tantalum nickel boride Ta12Ni11B10 (space group P-6m2), substrate: GaN(0001) / revTPSS / strain at the best simple match to GaN(0001): 0.4 % / strain at the best match to GaN(0001) that keeps its symmetry: 0.4 % / strain at the best simple match to GaN(0001) that keeps its symmetry: 0.4 % / smallest cell that fits GaN(0001) within 2%: 36 Å²